Fd-3m TiW(100) [bcc (100)] on P42/mnm ZnSb2O6(100) was studied in r²SCAN+rVV10, where its d_min (film–substrate) equals 1.83 angstrom and its interface dipole equals -2.52 eV.
Within r²SCAN+rVV10, a tetragonal dizirconium silicide (001)/cubic sodium fluoride (100) junction is found to have a d_min (film–substrate) of 2.33 angstrom and an interface dipole of 3.11 eV.
Within r²SCAN+rVV10, a bct indium (001)/t-HfO2 (001) junction is found to have a d_min (film–substrate) of 2.59 angstrom and an interface dipole of 0.0461 eV.
a cubic Co2MnSi (111)/cubic cadmium fluoride (111) junction was studied in r²SCAN+rVV10, where its d_min (film–substrate) equals 1.99 angstrom and its interface dipole equals -0.645 eV.
a tetragonal Nb5Se4 (110)/cubic calcium selenide (100) junction was studied in r²SCAN+rVV10, where its d_min (film–substrate) equals 2.87 angstrom and its interface dipole equals 0.555 eV.
Within r²SCAN+rVV10, a tetragonal Hf5Te4 (110)/monoclinic boron carbide (010) junction is found to have a d_min (film–substrate) of 2.16 angstrom.
Within r²SCAN+rVV10, Pnma NiSi(011) on P42/mnm GeO2(101), fit 2 is found to have a d_min (film–substrate) of 1.62 angstrom and an interface dipole of -0.470 eV.
a cubic LuMg (110)/monoclinic Pd5B2 (100) junction was studied in r²SCAN+rVV10, where its d_min (film–substrate) equals 2.54 angstrom.